| Crystal | System | Method | Remark | ε(4+/3+) − Ev [eV] |
|---|---|---|---|---|
| ferroelectric orthorhombic HfO2 | substitutional ruthenium impurity at the hafnium site | G0W0@r²SCAN + r²SCAN relaxation energies | not converged with the cell's size; less sure for a partly filled d or f shell; a charge may not be stable; the carriers may be the host's own; the host's gap may be too narrow; a doubtful quasiparticle; not checked against measurements | 0.19 |